{"compound": "a-Al₂O₃ (7.2 OH/nm²)", "system": "surface Al atom (bonded to 5 O, and to N of the adsorbate; 1.8 Å below the adsorbate-free surface's top heavy atom) beside intact adsorbed SiH3(NEt2), adsorbate coverage of 0.90 per nm²", "method": "HSE06 ΔSCF on r2SCAN+rVV10 geometries", "remark": "its lab check passed, but had no case like this; one small patch, and a learned potential made the glass; the surface is metastable, as it has a lower form; its calibration, in a metal, may not carry over", "EB(Al 2p3/2) (adsorbate-free surface E_vac = 0, calibrated to one experimental line) [eV]": 79.86}